Compound & Space group & Case & Method & Remark & Result & measured \\
\hline
monoclinic HfO2 & P21/c & Al on Hf's site next to Si on Hf's site & hybrid DFT (HSE06) & - & acceptor ionization energy (-1/0) 1.00 eV; (-1/0) CTL below the CBM 4.69 eV & - \\
BaGeTeO₆ & P6̄c2 & Sb-for-Ge substitution (SbGe) & r2SCAN with HSE06 band edges & further charges may be stable & no. of unpaired e⁻ (charge +1) 0.00; no. of unpaired e⁻ (charge 0) 1 & - \\
CuO & P42/mmc & - & DFT (r2SCAN) & - & energy above hull (E_hull) 9 meV/atom; cohesive energy Ec 4.13 eV per atom; density 6.14 g/cm³ & CuO (C2/c): cohesive energy = 744.8 kJ/mol (298 K); CuO (tenorite, C2/c): density = 6450 kg/m³ \\
RbZn₂(BO₃)Cl₂ & R32 & Zn vacancy defect (VZn), at the defect's most favorable μ limit & r2SCAN with HSE06 band edges & - & formation energy ΔEf with the Fermi level at the center of the bandgap 2.71 eV & - \\
Ti2Pt2SnSi & Pm & Sn vacancy, site 1b at 0.37 0.5 0.62, in the growth that favours it most & r2SCAN with HSE06 band edges & further charges may be stable & formation energy ΔEf with the Fermi level at the center of the bandgap 3.33 eV & - \\
Y7ScO12 & C2/c & Sc and Y on each other's sites, charge: 0 & DFT (r2SCAN) & - & energy cost of swapping two nearby atoms 0.03 eV & - \\
CaInAlS4 & Cmcm & (001) surface, ending in half a plane of Ca over S, from the bulk band edges & hybrid DFT (HSE06) & - & ionization energy 5.35 eV & - \\
Cu₆Zn₃As₄S₁₂(101̄1) & R3 & top layer Zn, then As (out of AsS), S (out of ZnS) and AsS, from the bulk band edges & DFT (r2SCAN) & - & ionization energy 4.75 eV & - \\
wurtzite AlN & P6₃mc & Mg–Si complex (MgAl–SiAl) & DFT (r2SCAN) & - & binding energy for Mg(Al)× + Si(Al)• → (Mg(Al)–Si(Al))• (positive = bound) 0.23 eV; binding energy for Mg(Al)′ + Si(Al)• → (Mg(Al)–Si(Al))× (positive = bound) 0.66 eV & - \\
bixbyite In2O3 & Ia-3 & Ge on In's site next to N on O's site & hybrid DFT (HSE06) & - & binding energy for Ge(In)• + N(O)•• → (Ge(In)–N(O))••• (positive = bound) 0.42 eV; binding energy for Ge(In)• + N(O)′ → (Ge(In)–N(O))× (positive = bound) 0.60 eV & - \\
Zn₂TeSe & R3m & Al-for-Zn substitution (AlZn), Wyckoff site 3a, (x, y, z) = (0, 0, 0), atomic chemical potentials minimizing the defect formation energy & r2SCAN+rVV10 with HSE06 band edges & - & defect formation energy at the valence band maximum (q = +1) -0.73 eV; defect formation energy at the valence band maximum (q = 0) 0.80 eV & - \\
In2(CN2)3 & R-3c & In vacancy & r2SCAN with HSE06 band edges & - & no. of unpaired e⁻ (charge -2) 1; no. of unpaired e⁻ (charge -3) 0.00 & - \\
alpha-SrCN2 & Pnma & interstitial Cu & r2SCAN with HSE06 band edges & - & E_ZPL (hole capture, initial charge 0) 3.57 eV; relaxation energy for hole capture in charge state 0 1.42 eV; average vibrational quantum for hole capture by a center of charge 0 67 meV; classical activation energy for non-radiative capture of a hole by the defect with charge 0 0.81 eV; emission maximum assuming radiative hole capture by a center of charge 0 2.15 eV; PL FWHM (300 K, hole capture, initial charge 0) 0.78 eV & - \\
GaSbP (P fraction 0.244) & F4̄3m & chemically disordered alloy & r2SCAN+rVV10 & - & average first-neighbour Ga–Sb interatomic distance 2.63 Å; average first-neighbour Ga–P interatomic distance 2.41 Å & - \\
clinopyroxene CaZnGe2O6 & C2/c & F on O's site, site 8f at 0.14 0.26 0.66, in the growth that favours it most & r2SCAN with HSE06 band edges & - & defect formation energy at the valence band maximum (q = +1) -2.03 eV; defect formation energy at the valence band maximum (q = -1) 5.41 eV & - \\
antifluorite Li₂O & - & S-for-O substitution (SO) & r2SCAN with HSE06 band edges & - & no. of unpaired e⁻ (charge +1) 1; no. of unpaired e⁻ (charge 0) 0.00 & - \\
Cs₂RbInP₂ & Ibam & C-for-P substitution (CP) & r2SCAN+rVV10 with HSE06 band edges & - & (+1/+2) CTL above the VBM 0.38 eV; (+1/+2) CTL below the CBM 1.17 eV; (0/+1) CTL above the VBM 0.73 eV; donor ionization energy (0/+1) 0.83 eV & - \\
RbLiThS3 & Cmcm & Li migration by the vacancy mechanism, charge: 1, path: the easiest & HSE06 on a learned potential's paths & - & Em 1.49 eV & - \\
YPt2Si & Pnma & (100) surface, ending in Y over Si & DFT (r2SCAN) & - & WF 2.84 eV & - \\
Si2N2O & Cmc21 & F on O's site next to N on O's site & hybrid DFT (HSE06) & F_O–N_O(-2) has rearranged away from the named sites & metastable (-2/-1) CTL above the VBM 3.66 eV; metastable (-2/-1) CTL below the CBM 2.95 eV & - \\
InSbS₃ & Pnma & interstitial H atom (Hᵢ) & r2SCAN+rVV10 with HSE06 band edges & - & (-1/+1) CTL above the VBM 1.83 eV; (-1/+1) CTL below the CBM 0.30 eV & - \\
Ba3SiF & C2/m & - & r2SCAN+rVV10 & - & net magnetic moment μ 0.19 Bohr magnetons per atom & - \\
K₃O(NO₂) & I4cm & (110) face, top layer K, then K₂O₂ and, on the other side, top layer O, then K₂O₂N₂ & DFT (r2SCAN) & - & avg. surface energy γs 0.27 J m⁻²; average of the principal surface stresses (mean of both faces, tension positive) 0.3 N/m & - \\
BaAu₂O₄ & I4₁/a & O vacancy defect (VO) & DD-RSH-CAM & - & acceptor ionization energy (-1/0) 2.62 eV; (-1/0) CTL below the CBM 1.45 eV; (-2/-1) CTL above the VBM 3.36 eV; (-2/-1) CTL below the CBM 0.71 eV & - \\
Mg4CuGa & I422 & (100) surface, ending in half a plane of CuGa over 2 Mg & DFT (r2SCAN) & - & surface energy 1.02 J m⁻² & - \\
Sn5Se6 & C2/m & - & r2SCAN+rVV10 & - & mean atomic volume 27.0 Å³ per atom & - \\
bismutocolumbite (BiNbO₄) & - & (010) face, top layer half a layer of Bi, then O & DFT (r2SCAN) & - & Bi surface-atom displacement along the outward normal, referenced to the slab center -0.69 Å & - \\
Pr₂O₂Te & I4/mmm & F-for-Te substitution (FTe), at the defect's most favorable μ limit & r2SCAN with HSE06 band edges & - & defect formation energy at the valence band maximum (q = +1) -1.05 eV; defect formation energy at the valence band maximum (q = 0) 1.24 eV & - \\
Cu₂CdSnS₄ & Pmn2₁ & Al-for-Sn substitution (AlSn), at the defect's most favorable μ limit & r2SCAN with HSE06 band edges & - & formation energy ΔEf with the Fermi level at the center of the bandgap 0.38 eV & - \\
V₂Ru₃Zn(100) & P4/mmm & top layer half a layer of V₂Zn, then 3 Ru & DFT (r2SCAN) & - & mean tensile surface stress (τ11 + τ22)/2 1.6 N/m & - \\
Heusler Ni₂MnIn(100) & - & top layer half a layer of Ni, then MnIn & DFT (r2SCAN) & - & magnetization integrated within the sphere around each topmost Ni atom 0.72 Bohr magnetons; magnetization integrated within the sphere around each topmost Mn atom 3.84 Bohr magnetons & - \\
MgSn₂O₃ & Pnma & Sb-for-Sn substitution (SbSn), Wyck. 4c, x/a = 0.36, y/b = 0.25, z/c = 0.83 & r2SCAN with HSE06 band edges & - & (-3/-1) CTL above the VBM 1.38 eV; (-3/-1) CTL below the CBM 0.24 eV & - \\